Simulation summary

Calculations on a TiSi2 (010) [Cmcm]/cubic HfC (100) stack with r²SCAN+rVV10 yield an interface separation energy of 2.54 J m-2, a shortest film–substrate distance of 1.89 Å and a work function of TiSi2 minus that of HfC of -0.291 eV. With r²SCAN+rVV10, we obtain for a body-centered cubic Ta (110)/low-BaSi2O5 (100) stack, coincidence cell 2 a shortest film–substrate distance of 2.10 Å and an interface dipole Δ of 4.10 eV. With r²SCAN+rVV10, we obtain for R-3m Sr2NBr(10-14) on I4/mmm Bi2O2Se(103) an interface separation energy of 1.19 J m-2, a shortest film–substrate distance of 2.37 Å and an interface dipole Δ of -2.60 eV. With r²SCAN+rVV10, we obtain for a rhombohedral YOF (0001)/orthorhombic Ca3GeO (110) stack an interface separation energy of 1.46 J m-2, a shortest film–substrate distance of 2.13 Å and an interface dipole Δ of -1.42 eV. Calculations on Fm-3m PrN(100) on R-3c Al2O3(11-23) with r²SCAN+rVV10 with HSE06 band edges (remark: 4f levels left out) yield a valence band offset of PrN with respect to Al2O3 of 3.29 eV and a conduction band offset of PrN with respect to Al2O3 of -4.49 eV. Calculations on Pm-3m VTc(110) on Fm-3m Au(110) with r²SCAN+rVV10 yield an interface separation energy of 3.84 J m-2, a shortest film–substrate distance of 2.65 Å and a work function of VTc minus that of Au of -0.0171 eV. With r²SCAN+rVV10 with HSE06 band edges, we obtain for a film of rhombohedral BiFeO3 (11-20) on orthorhombic SrSnO3 (001) a valence band offset of BiFeO3 with respect to SrSnO3 of 0.930 eV and a conduction band offset of BiFeO3 with respect to SrSnO3 of 0.736 eV. Calculations on a film of tetragonal AgIn5Se8 (001) on cubic RbMnF3 (100) with r²SCAN+rVV10 with HSE06 band edges yield a valence band offset of AgIn5Se8 with respect to RbMnF3 of 0.0197 eV and a conduction band offset of AgIn5Se8 with respect to RbMnF3 of -4.28 eV. With r²SCAN+rVV10, we obtain for Fm-3m Ag(110) on Fm-3m Rb2SnCl6(110) (remark: this method failed a lab check: work of separation) an interface separation energy of 0.707 J m-2. Calculations on orthorhombic Sr3GeO (100) contacted by cubic Ca (110) with r²SCAN+rVV10 with HSE06 band edges (remark: this method failed a lab check: a barrier's change between two metals on one substrate) yield an n-type Schottky barrier height of 0.304 eV and a p-type Schottky barrier height of 0.353 eV. With r²SCAN+rVV10 with HSE06 band edges, we obtain for I4/mcm KN3(001) on Pm-3m BaSnO3(110), fit 2 a valence band offset of KN3 with respect to BaSnO3 of 1.88 eV and a conduction band offset of KN3 with respect to BaSnO3 of 4.82 eV. With r²SCAN+rVV10, we obtain for a bct In (001)/cubic Sr3SnO (100) stack an interface separation energy of 1.25 J m-2, a shortest film–substrate distance of 3.19 Å and a work function of In minus that of Sr3SnO of 0.974 eV. Calculations on F-43m ZnTe(110) on Pn-3m Ag2O(110) with r²SCAN+rVV10 yield an interface separation energy of 0.873 J m-2, a shortest film–substrate distance of 1.88 Å and an interface dipole Δ of 0.302 eV. Calculations on a cubic Ir (100)/orthorhombic LaScO3 (100) stack with r²SCAN+rVV10 yield a shortest film–substrate distance of 2.00 Å and an interface dipole Δ of 2.02 eV. With r²SCAN+rVV10 with HSE06 band edges, we obtain for a film of rhombohedral KYS2 (0001) on cubic GaAs (111)B, coincidence cell 2 a valence band offset of KYS2 with respect to GaAs of -1.39 eV and a conduction band offset of KYS2 with respect to GaAs of 0.558 eV. With r²SCAN+rVV10, we obtain for a CoSi2 (111) contact to α-In2Se3 monolayer (octahedral In down) (remark: the sheet didn't stay whole) a rigid work of separation of 1.26 J m-2, a vertical separation d_z at the interface of 2.10 Å, a work function Φ of the contact of 5.22 eV and a vacuum-level shift ΔE_vac upon sheet adsorption of -1.20 eV. Calculations on the 2D heterostructure GaS/HfSe3 with r²SCAN+rVV10 with HSE06 band edges yield a conduction band offset of GaS with respect to HfSe3 of 1.11 eV. With r²SCAN+rVV10 with HSE06 band edges, we obtain for P-3m1 Sb2Te(0001) on Fd-3m La2Zr2O7(110) (remark: this method failed a lab check: a barrier's change between two metals on one substrate) an n-type Schottky barrier height of 3.19 eV and a p-type Schottky barrier height of 2.35 eV. Calculations on Fm-3m SrSe(100) on C2/m BiSe2(100) with r²SCAN+rVV10 yield an interface separation energy of 0.427 J m-2, a shortest film–substrate distance of 2.89 Å and an interface dipole Δ of -0.977 eV. Calculations on a cubic CoSi2 (110)/hexagonal MoTe2 (0001) stack with r²SCAN+rVV10 yield a shortest film–substrate distance of 2.51 Å and an interface dipole Δ of 0.700 eV. Calculations on SnSb2Te4 on WSTe with r²SCAN+rVV10 yield an interlayer binding energy of 16.3 meV/Å², an interfacial distance of 3.81 Å and an interface dipole Δ of 0.117 eV. With r²SCAN+rVV10, we obtain for a cubic GaSb (110)/orthorhombic CaB2O4 (001) stack an interface separation energy of 0.330 J m-2, a shortest film–substrate distance of 1.99 Å and an interface dipole Δ of 1.33 eV. With r²SCAN+rVV10 with HSE06 band edges, we obtain for the 2D heterostructure Bi2Te2S/InSe (remark: this method failed a lab check: barrier for holes) a valence band offset of InSe with respect to Bi2Te2S of -0.770 eV. Calculations on a B2 SmRh (111)/rhombohedral YOF (0001) stack with r²SCAN+rVV10 yield a shortest film–substrate distance of 2.30 Å and an interface dipole Δ of 0.942 eV. With r²SCAN+rVV10 with HSE06 band edges, we obtain for a film of monoclinic Y2S3 (10-1) on cubic CdTe (110) a valence band offset of Y2S3 with respect to CdTe of -0.321 eV and a conduction band offset of Y2S3 with respect to CdTe of 0.730 eV. Calculations on ZnAlAsS (#31) with r²SCAN yield a mass per unit volume of 3.91 g/cc, a signed distance to the hull of all other phases (positive above) of 1 meV/atom and a cohesive energy of 3.52 eV atom⁻¹. With r²SCAN+rVV10, we obtain for a tetragonal BaTe2 (112)/tetragonal CuInSe2 (110) stack an interface separation energy of 0.602 J m-2, a shortest film–substrate distance of 2.57 Å and an interface dipole Δ of -1.20 eV. Calculations on a Fe2P-type Pd2Si (0001)/hexagonal GdInO3 (11-20) stack with r²SCAN+rVV10 (remark: this method failed a lab check: work of separation) yield an interface separation energy of 1.38 J m-2. Calculations on a Ti5Si3/CdZnTe2 (110) Schottky junction with r²SCAN with HSE06 band edges (remark: this method failed a lab check: a barrier's change between two contacts on one III–V crystal; this method failed a lab check: a barrier's change between two nitrides or other such compounds on Si or Ge) yield an n-type Schottky barrier height of 0.530 eV and a p-type Schottky barrier height of 0.946 eV. Calculations on a hexagonal WN (10-10)/α-Ge3N4 (10-10) stack with r²SCAN+rVV10 yield a shortest film–substrate distance of 1.89 Å and an interface dipole Δ of 0.746 eV. With r²SCAN+rVV10 with HSE06 band edges, we obtain for a film of layered hexagonal MgMoN2 (10-10) on hexagonal AlN (10-10) a valence band offset of MgMoN2 with respect to AlN of 3.33 eV and a conduction band offset of MgMoN2 with respect to AlN of -1.03 eV. Calculations on an orthorhombic IrSi (010)/monoclinic As2S3 (010) stack with r²SCAN+rVV10 (remark: this method failed a lab check: work of separation) yield an interface separation energy of 1.24 J m-2.